compound, space group, functional, valence spin splitting [meV], valence spin splitting coefficient α [eV Å], conduction spin splitting [meV], conduction spin splitting coefficient α [eV Å]
Ti(HPO4)2·H2O, P21/c, r²SCAN + SOC, 0.00, 0.00, 0.00, 0.00